Simulation summary

Calculations on PtF6 adsorbed on Si-terminated PtSi(011) (axes b < a < c) precovered with 5.7 Cl per nm² (1.58 nm² cell) with r2SCAN+rVV10//rev-vdW-DF2 (remark: the same calculation in rev-vdW-DF2 missed its lab check on clean surfaces; the surface itself rearranges; the layer rearranges into a higher form than its reference, and a lower one may exist; an adsorbed state may be short-lived) yield an adsorption energy (negative if bound) of -4.92 eV.
With transition-state theory on r2SCAN+rVV10, we obtain for an isolated Zn adatom at the B-type step (triangular microfacet) on Al(111) (remark: this method missed its lab check on barriers; only a scale, as the barrier is under 3 kT) a rate per path of hopping on the terrace (250 °C) of 2.1e+11 s⁻¹ and a rate per path of hopping on the terrace (400 °C) of 3.4e+11 s⁻¹.
With r2SCAN molecular dynamics, we obtain for the recoil ejection of O from the surface of fluorinated bixbyite In2O3(111), with 10.1 F per nm² (T = 0 K, cell area A = 1.78 nm², E_recoil = 8.522 eV, outward and ⊥ surface, O bound to 4 substrate In atoms, height −2.36 Å relative to the topmost atom, single trajectory) a rise of the O (at 5.37 fs) of 0.54 Å, a rise of the O (at 11.05 fs) of 1.07 Å, a rise of the O (at 16.34 fs) of 1.52 Å, a rise of the O (at 24.33 fs) of 2.04 Å, a rise of the O (at 35.29 fs) of 2.57 Å and a rise of the O (at 49.17 fs) of 3.08 Å.
Calculations on B on Ge's site next to interstitial Li in diamond-cubic Ge (Fd-3m) (at the measured lattice, charge 0, C3v symmetry, local vibrational mode: the highest of 4, mainly a stretch of Ge-B) with r2SCAN (remark: may depend on the cell's size and k-points) yield a share of the mode's kinetic energy (on the defect's B) of 0.91, a share of the mode's kinetic energy (on the defect's Li) of 0.04, a share of the mode's kinetic energy (on a Ge 2.15 Å from the defect's B) of 0.04 and an angle of the motion from a ⟨111⟩ direction (for the defect's B) of 0 degrees.